DFT results

RPBE run on ScGaAl2O6 (space group R3) (remark: doubtful) finished: hole mass (harmonic mean over directions) = 4.211 m_e
DFT (PBEsol) run on PbSnCl4 (space group Pmn2_1) (remark: doubtful) finished: hole mass (harmonic mean over directions) = 2.804 m_e
PBE+D3(BJ) run on NaBiCl4 (space group C2/m) (remark: doubtful) finished: hole mass (harmonic mean over directions) = 2.210 m_e
DFT (PBE) run on ordered MgTe0.25Se0.75 (space group P-43m) finished: hole mass (harmonic mean over directions) = 0.484 m_e, shear modulus (Hill average) = 15.19 GPa, Young's modulus (Hill average) = 40.68 GPa, highest zone-centre vibration of the computed cell = 307.2 cm⁻¹, energy of mixing from MgTe and MgSe in the F-43m structure = 15.79 meV/atom, Poisson's ratio (Hill average) = 0.339
r2SCAN meta-GGA run on demicheleite-(I) (BiSI) (remark: doubtful) finished: hole mass (harmonic mean over directions) = 2.281 m_e
optB88-vdW run on In3Se2S (space group Cm) finished: hole mass (harmonic mean over directions) = 0.124 m_e
DFT (PBEsol) run on YNbO4 (space group P2_1) finished: hole mass (harmonic mean over directions) = 1.729 m_e
DFT-LDA run on PbGeO2 (space group Pc) finished: hole mass (harmonic mean over directions) = 1.729 m_e